Computed values

theta-aluminium oxide, hafnium–hydrogen defect pair (Hf(Al)–H(i)) | PBE0 | (+2/0) defect level above the top of the valence band: 3.82 eV | (0/−1) defect level above the top of the valence band: 6.55 eV | (−1/−2) defect level above the top of the valence band: 6.90 eV
Bi2OS2 (No. 129), lead substituting for bismuth (Pb(Bi)), 2c (0.25, 0.25, 0.63) | r2SCAN+rVV10 with HSE06 band edges (remark: further charges may be stable) | (0/−1) defect level above the top of the valence band: 0.02 eV | (0/−1) defect level below the bottom of the conduction band: 1.27 eV
wurtzite gallium(III) nitride (No. 186), strontium substituting for gallium (Sr(Ga)) | DFT-HSE06 | (+1/0) defect level above the top of the valence band: 0.11 eV | (+1/0) defect level below the bottom of the conduction band: 3.08 eV | (0/−1) defect level above the top of the valence band: 0.96 eV | (0/−1) defect level below the bottom of the conduction band: 2.24 eV
zinc orthostannate (Zn2SnO4) (No. 65), antimony substituting for tin (Sb(Sn)) | DD-RSH-CAM | (+1/0) defect level above the top of the valence band: 3.70 eV | (+1/0) defect level below the bottom of the conduction band: 0.01 eV